Computed values

Compound & Symmetry & Case & experimental value & Functional & Result \\
\hline
FeIr$_3$Zn$_2$ & Cmmm, no. 65 & (010) surface plane, 19.0 Å slab & - & GGA-PBEsol & N(E) within ~0.2 eV of E$_F$ 0.729 states/eV per atom; degree of spin polarisation around E$_F$ 23.60 %; largest local spin magnetic moment μ$_{spin}$ 3.014 μ_B \\
Hf$_2$Zr$_2$S$_5$Te$_3$ & - & sheet & - & r2SCAN+rVV10 & WF 5.15 eV \\
BaLaS$_2$F & P4/nmm, no. 129 & (100) surface plane, 8.3 Å slab & - & r²SCAN & electron affinity χ 3.38 eV \\
MgZnSi2Sb2As2 & C2 & - & - & HSE & B$_0$ 59 GPa \\
hexagonal Ga$_2$S$_3$ & - & C substituting for S (C$_{\mathrm{S}}$) (site 3 of 3), 1 out of 18 & - & r²SCAN & ΔE$_{sub}$ 4.87 eV \\
Ba$_6$PtNi & P-31c, no. 163 & - & - & PET-OMat-S (machine-learned potential) & lowest zone-center optical phonon frequency (negative if imaginary) 22.65 cm^-1 \\
Sr$_2$NiF$_6$ & P-3m1, no. 164 & - & - & r²SCAN & net magnetization 0.22 μB per atom \\
Ca$_5$RhPd$_4$ & P4/mmm, no. 123 & (101) surface plane, 10.3 Å slab & - & r2SCAN+rVV10 & N(E) within ~0.2 eV of E$_F$ 0.408 states/eV per atom \\
HfRhGe & P31m, no. 157 & neutral Rh on the Hf site (Rh$_{\mathrm{Hf}}$), cell size N$_{atoms}$ = 27 & - & GGA-PBEsol & N(E) within ~0.4 eV of E$_F$ 0.554 states/eV per atom \\
GdY$_2$Ag$_3$In$_3$ & Amm2, no. 38 & - & - & MGGAC & N(E) within ~0.4 eV of E$_F$ 0.482 states/eV per atom; degree of spin polarisation around E$_F$ -3.66 %; largest local spin magnetic moment μ$_{spin}$ 6.930 μ_B \\
Rb$_2$TeO$_2$F$_4$ & I4/m, no. 87 & (101) surface plane, 5.1 Å slab & - & r²SCAN & electron affinity χ 2.24 eV \\
Tl2SeBr6 & I4/m & (101) surface, 5.9 Å film & - & DFT-LDA & electron affinity χ 4.96 eV \\
YPt$_2$Al$_3$ & P-3m1, no. 164 & Zn substituting for Al (Zn$_{\mathrm{Al}}$), 1 out of 27 & - & r2SCAN+SOC & N(E) within ~0.4 eV of E$_F$ 0.357 states/eV per atom \\
Cu2ZnSiS4 & Pmn21 & Nb substituting for Si, 1 in 4 & undoped Cu2ZnSiS4 (orthorhombic, wurtzite-derived, Pmn21): band gap = 3.04 eV & DD-r2SCANH & calculated largest E$_g$ near the Fermi energy 1.604 eV; calculated HOMO-LUMO energy gap ΔE$_{HL}$ 1.604 eV; net magnetic moment of the simulation cell (spin only) 1 μ_B; largest local spin magnetic moment μ$_{spin}$ 0.739 μ_B \\
Hf4CN & I41md & (100) surface, 11.3 Å film & - & DFT-LDA & WF 3.17 eV \\
ZnAl2SeTe3 & P1 & neutral Zn vacancy, 35-atom cell & - & r2SCAN+D3(BJ) & largest local spin magnetic moment μ$_{spin}$ 0.313 μ_B \\